First-principles data

[r2SCAN molecular dynamics] Br-terminated Si(100)-(2×1) (one Br per dimer atom), one impact of a neutral 25 eV Kr atom, incident along the normal, on a line that passes 0.93 Å from Br 2.1 Å above the top and 0.70 Å from Si at the top, slab at 0 K, depths below the host's highest atom, negative above it (remark: one trajectory, not a mean): potential energy gain after 1.3 fs = -0.02 eV, potential energy gain after 9.8 fs = 0.02 eV, potential energy gain after 18.4 fs = 0.58 eV, potential energy gain after 27.3 fs = 3.89 eV, potential energy gain after 37.7 fs = 10.75 eV, potential energy gain after 53.6 fs = 3.35 eV
[DFT-r2SCAN] amorphous In-Ga-Zn oxide (In:Ga:Zn = 2:1:2), H atom (neighbours Zn at 1.62 Å (which has 3 O), Zn at 1.66 Å (3 O); nearest O at 2.46 and 2.78 Å) at an O vacancy holding two H (charge 0; as two H on metals; the missing O was bonded to 2 In and 1 Zn; nearest metals Zn at 2.0 Å, In at 2.1 Å, Zn at 2.9 Å, In at 3.1 Å and Zn at 3.4 Å) (remark: such values missed their lab check, which had only other elements; a learned potential made the glass; includes a lasting rearrangement of the glass): C_Q(²H) = 0.058 MHz, quadrupolar asymmetry parameter ηQ = 0.77
[DD-PBE0 on HSE06 geometries] wurtzite aluminium nitride, pair made of a nitrogen vacancy defect and a magnesium-for-aluminum substitution, charge -1, spin 1/2, about Cs symmetry: total spin-up minus spin-down population of the Al atoms = 0.66 electrons, total spin-up minus spin-down population of the Mg atoms = 0.06 electrons, total spin-up minus spin-down population of the N atoms = 0.28 electrons
[r2SCAN + T-matrix] aluminium antimonide (F-43m), hydrogen-for-antimony substitution, neutral, H relaxed off the site, like an interstitial beside a vacancy (remark: not checked against measurements; rough, as an atom is too loosely held to be harmonic): lowest-lying phonon scattering resonance frequency, phase-shift derived, sharp or broad = 3.2 THz
[DFT-HSE06] HfZrO4 (Pc), N on O's site next to N on O's site, polar orthorhombic phase, Hf and Zr in alternate (001) planes, charge +1, spin 1/2, on the O site with 1 Hf and 2 Zr at a mean 2.11 Å and the O site with 1 Hf and 2 Zr at a mean 2.11 Å, about C1 symmetry, nucleus: Hf with 6 O at 2.04 to 2.25 Å and 1 N at 2.34 Å, 3.18 Å from the atom with the most spin (remark: the isotropic part lacks core polarization): Hf-177 isotropic HFCC = 81.7 MHz, axial part (A∥ − A_iso)/2 of the ¹⁷⁷Hf hyperfine tensor = 5.69 MHz
[PBEsol on r2SCAN geometries] trimolybdenum silicide (Pm-3n), ruthenium diffusion by exchange with a vacancy, on Mo's site, paired with a vacancy of Mo (remark: not checked against measurements; an upper bound; activation energies built on it missed their lab check): diffusion barrier along [010] = 3.00 eV, upper bound on the 3D migration barrier = 3.02 eV, maximum saddle-point energy of the dopant-moving jumps, with the lowest dopant–vacancy pair as zero = 2.41 eV
[PBEsol ΔSCF on r2SCAN+rVV10 geometries] bare monoclinic ZrO2(-111), C atom (bonded to 2 H, N and C; one of 3 alike) of intact adsorbed Zr(NEtMe)4, coverage 0.75 per nm² (remark: its lab check passed, but had no case like this): C 1s core ionization energy (relative to the vacuum level of the surface with no adsorbate, calibrated using one experimental peak) = 290.31 eV
[binary-encounter-Bethe (BEB) theory on G0W0 levels//ωB97X-D3(BJ)] gaseous Ba(OH)2, name: dihydroxobarium (remark: not checked against measurements; too low, as an outer core shell is left out): σ_ion (total, electron impact, 70 eV) = 9.23 Å², σ_ion (total, electron impact, 100 eV) = 8.93 Å², σ_ion (total, electron impact, 200 eV) = 7.12 Å², σ_ion (total, electron impact, 500 eV) = 4.21 Å², σ_ion (total, electron impact, 1000 eV) = 2.56 Å²
[PBEsol at r2SCAN's lattice] theta-aluminum(III) oxide, pair made of a hydrogen interstitial defect and a hafnium-for-aluminum substitution, charge 0, Cs symmetry: average H–Al bond length (2 bonds of the defect H, 100-site supercell, single k-point) = 1.789 angstrom
[HSE06 on r2SCAN geometries] 4H-SiC (P63mc) with Pb on 1.56% of the Si sites (7.6×10²⁰ cm⁻³), periodic array of neutral dopants, site beside 4 C (hexagonal), at the undoped r2SCAN lattice, site symmetry 3m, no spin-orbit coupling (remark: not checked against measurements; another form is close in energy, and other methods may prefer it): number of free carriers per dopant atom in the host bands = 0.00, calculated occupied–unoccupied gap of the doped cell on the sampled k-grid = 3.090 eV
[DFT-r2SCAN] amorphous multicomponent oxide with In, Ga and Zn cations in a mole ratio of 1:3:6, O atom (bonded to 3 In and 1 Zn; 3.78 Å from the defect) at an O vacancy holding one H (charge -1; as H on metal; the missing O was bonded to 1 Ga and 3 Zn; nearest metals Zn at 1.5 Å, Ga at 1.7 Å, Zn at 2.0 Å, Zn at 2.3 Å and Ga at 3.4 Å) (remark: such values missed their lab check; a learned potential made the glass; metals trap two of the electrons, and in HSE06 such forms are almost never as stable as charge +1): ¹⁷O QCC (C_Q) = 3.94 MHz, quadrupolar asymmetry parameter ηQ = 0.48
[DFT-PBEsol] tantalum(IV) carbide (Fm-3m), random distribution of Cu on the Ta sublattice, 12.0 per 100 lattice sites, or 24% of the Ta sites (remark: not fully relaxed): typical Cu–Cu NN distance = 2.89 angstrom, typical interatomic distance from copper to the closest tantalum atom = 2.94 angstrom, typical interatomic distance from copper to the closest carbon atom = 2.09 angstrom, typical Ta–Ta NN distance = 3.08 angstrom, typical interatomic distance from tantalum to the closest carbon atom = 2.15 angstrom, typical C–C NN distance = 3.06 angstrom
[rev-vdW-DF2//r2SCAN+rVV10] unpassivated CuO(111) surface, reaction Cu* + H(Me2amd)(g) → Cu(Me2amd)* + H* (on O) (Me2amd = N,N'-dimethylacetamidinate) at a top Cu atom (originally bonded to 3 O), 1.39 nm² cell (remark: not checked against measurements; its electronic state is in doubt; r2SCAN+rVV10 distorts this crystal's cell): energy change on ligand uptake = -1.77 eV
[DFT-HSE06] clausthalite (lead monoselenide), oxygen-for-selenium substitution: nearest-neighbor O-Pb distance (charge state 0) = 2.29 angstrom, O dopant offset from the lattice site at q = 0 = 0.78 angstrom
[RPBE] Al diffusion along the Σ13 (510)[001] symmetric tilt grain boundary in bcc Mo (remark: the same calculation in r2SCAN missed its lab check; may depend on the cell's width): activation energy for migration of the Al–vacancy pair on Mo sites along [001] = 1.63 eV, aluminum interstitial or interstitialcy migration barrier in the [1-50] direction = 3.95 eV
[optB86b-vdW on r2SCAN geometries] Ti3SiC2 (P63/mmc), Cr migration by the vacancy mechanism, on Si's site, paired with a vacancy of Si (remark: not checked against measurements; activation energies built on it missed their lab check): migration energy in the (001) plane = 0.77 eV, maximum saddle-point energy of the dopant-moving jumps, with the lowest dopant–vacancy pair as zero = 0.64 eV